According to DFT-LDA, Sc4BBr3Cl2 (P-1, #2) has a density of states within about 0.4 eV of the Fermi level of 0.407 states/eV per atom.
At the r²SCAN level, a (10-11)-oriented surface of HfCo6Si6 (P6/mmm, #191) (slab thickness = 3.7 Å) shows a density of states within about 0.2 eV of the Fermi level of 0.850 states/eV per atom.
According to MS-B86bl, a neutral Al vacancy in Sc2Ga2Al (P4/mbm) (30-atom cell, from the pure elements) (remark: doubtful: it includes the strain energy of another functional's geometry) has a formation energy of 2.05 eV.
According to GGA-PBEsol, the Al_{Zn} defect in Pd2NiZn (P4/mmm, #123) (sublattice concentration 1/8) has a density of states within about 0.4 eV of the Fermi level of 0.948 states/eV per atom.
At the r²SCAN+rVV10 level, MgSnO2 (Pmm2, #25) shows a lattice constant a of 3.757 Å, a lattice constant b of 11.41 Å and a lattice constant c of 4.663 Å.
At the r²SCAN+rVV10 level, MnNiS4 (C2/m, #12) shows a density of states within about 0.4 eV of the Fermi level of 0.332 states/eV per atom, a spin polarisation near the Fermi level of -24.20 % and a largest spin moment on one atom of 2.966 μB.
According to DFT-LDA, a (11-20)-oriented surface of Hf2PtNiSi2 (R3m, #160) (slab thickness = 10.4 Å) (remark: doubtful: the gap is so narrow that the bands may be crossed or inverted) has a calculated band gap of 0.03 eV.
At the rev-vdW-DF2 level, the Sc_{Ti} defect in TiPtCu4 (F-43m, #216) (sublattice concentration 1/4) shows a density of states within about 0.4 eV of the Fermi level of 0.502 states/eV per atom.
At the HSE level, Sc6Cd5Si (Cmmm, #65) shows a volume of 21.2 Å³/atom.
According to r²SCAN, TiRhAs (F-43m, #216) has a shear modulus (Hill average) of 61.03 GPa, a Young's modulus (Hill average) of 163.6 GPa, an elastic constant C11 of 229.2 GPa, an elastic constant C12 of 142.1 GPa, an elastic constant C44 of 76.53 GPa and a Poisson's ratio (Hill average) of 0.341.
At the r²SCAN+SOC level, TiNb2V2B6 (Cmmm, #65) shows a density of states within about 0.4 eV of the Fermi level of 0.247 states/eV per atom.
At the GGA-PBEsol level, the V_{Si}⁰ defect in SrAlSiN3 (P21, #4) (48-atom supercell) (remark: doubtful: the moment doesn't fit the electron count, so bands are partly filled on this k-mesh) shows a net spin moment of the cell of 3.113 μB and a largest spin moment on one atom of 0.617 μB.
At the r²SCAN level, the V_{H}⁰ defect (site 2 of 2) in HfSeH2 (R3m, #160) (32-atom supercell) (remark: doubtful: the moment doesn't fit the electron count, so bands are partly filled on this k-mesh) shows a net spin moment of the cell of 0.778 μB and a largest spin moment on one atom of 0.055 μB.
At the r²SCAN level, the Cd_{Ru} defect in tetragonal monostrontium ruthenate (I4/mcm, #140) (sublattice concentration 1/8) shows a density of states within about 0.4 eV of the Fermi level of 0.226 states/eV per atom, a spin polarisation near the Fermi level of -78.84 %, a net spin moment of the cell of 16 μB and a largest spin moment on one atom of 1.440 μB.
At the optPBE-vdW level, a (010)-oriented surface of thallium manganese trichloride (TlMnCl3) (Pnma, #62) (slab thickness = 7.5 Å) (remark: doubtful: it includes the strain energy of another functional's geometry) shows a surface energy of 0.27 J/m2.
At the DFT-LDA level, a (11-20)-oriented surface of TiAlN2 (R-3m, #166) (slab thickness = 8.7 Å) shows a work function of 4.06 eV.